* La₂N₂Pt (No. 69): HSE06 (remark: doubtful) computed band-gap energy 0.20 eV